Calculated properties

PBEsol gives Nb3Se2S4 (space group P4_2/n) a magnetic moment of 0.00 μB/atom.